Simulation summary

T-phase (P42/nmc) ZrO2 (101) film with 6 layers of metal ions and vacuum on both sides, (hkl) referred to 3.6 × 3.6 × 5.2 Å, 2 H2O taken up on each face, 1 Sr-for-Zr substitution and 1 O vacancy per 45 Å² cell, dopants in the middle layers | one-shot HSE06 on r2SCAN+rVV10 orbitals and geometries (remark: not checked against measurements; includes a rearrangement of a face) | dissolution energy of rocksalt SrO with displaced host cations forming monoclinic ZrO2 0.303 eV per Sr
free-standing rs-MgO(100) (bulk space group Fm-3m, thickness of 7 cation layers), bare 3×3 supercell of 79 Å² with 1 Sr substituting for Mg, dopants in cation layer 2 from the surface | LDA on r2SCAN+rVV10 geometries (remark: not checked against measurements) | solution energy (taking up rock-salt SrO and giving off rock-salt MgO) 2.325 eV per Sr | vacuum-level offset of the doped film minus that of the undoped film (dopant-side face relative to the opposite face) 0.04 eV